DFT results

We ran r²SCAN+rVV10 on a film of HoTe(100) [Fm-3m] on NaBr(100) [Fm-3m] (remark: this method failed a lab check: work of separation) and found that its ideal work of separation (W_sep) is 0.442 J/m².
When a film of RbTmO2(0001) [R-3m] on BAs(111)B [F-43m] is calculated with r²SCAN+rVV10, the ideal work of separation (W_sep) is 0.539 J/m², the shortest distance across the interface is 3.56 Å and the dipole potential step across the interface is -4.84 eV.
We ran r²SCAN+rVV10 with HSE06 band edges on a Sb(0001) contact to ML MoSSe (S side down) (remark: this method failed a lab check: a barrier's change between two contacts, against spectra) and found that its Schottky barrier height for electrons is 0.166 eV and its Schottky barrier height for holes is 1.78 eV.
When a film of Sc2O3(100) [Ia-3] on BaS3(001) [P-42_1m] is calculated with r²SCAN+rVV10, the ideal work of separation (W_sep) is 0.871 J/m², the shortest distance across the interface is 2.55 Å and the dipole potential step across the interface is -0.305 eV.
We ran r²SCAN+rVV10 on a film of Ti5Se4(100) [I4/m] on AlGaN2(010) [Pmc2_1] [wurtzite (10-10)] and found that its shortest distance across the interface is 2.03 Å and its dipole potential step across the interface is -1.16 eV.
When 1L-WTeSe/1L-PdSe2 is calculated with r²SCAN+rVV10, the adhesion energy is 16.2 meV/Å^2, the interlayer distance is 3.32 Å and the interlayer dipole step is -0.0652 eV.
We ran r²SCAN+rVV10 on a film of CaS(100) [Fm-3m] on Ge(100) [Fd-3m] and found that its ideal work of separation (W_sep) is 0.948 J/m², its shortest distance across the interface is 2.51 Å and its dipole potential step across the interface is -1.85 eV.
We ran r²SCAN+rVV10 with HSE06 band edges on NaCl(110) [Fm-3m]/BAs(110) [F-43m] and found that its hole barrier from NaCl into BAs is -3.63 eV and its electron barrier from BAs into NaCl is 1.30 eV.
We ran r²SCAN+rVV10 on a film of Zn(0001) [P6_3/mmc] on ZnSiN2(100) [Pna2_1] (remark: this method failed a lab check: work of separation) and found that its ideal work of separation (W_sep) is 1.30 J/m².
We ran r²SCAN+rVV10 with HSE06 band edges on MgMoO4(110) [C2/m]/CdS(110) [F-43m] and found that its hole barrier from MgMoO4 into CdS is -1.83 eV and its electron barrier from CdS into MgMoO4 is 1.17 eV.
We ran r2SCAN meta-GGA on CsK2YNb2O8 (P3m1, #156) and found that its ρ is 3.87 g cm⁻³, its E_compound − E_competing phases is 50 meV per atom and its E_coh is 5.82 eV atom⁻¹.
We ran HSE06 with spin–orbit coupling on In0.875Ga0.125As/Al0.625Ga0.375As0.5Sb0.5 on In0.375Al0.625As(001) and found that its electron barrier from In0.875Ga0.125As into Al0.625Ga0.375As0.5Sb0.5 is 1.12 eV, its hole barrier from In0.875Ga0.125As into Al0.625Ga0.375As0.5Sb0.5 is -0.0205 eV, its calculated Eg(In0.875Ga0.125As) is 0.376 eV and its calculated Eg(Al0.625Ga0.375As0.5Sb0.5) is 1.48 eV.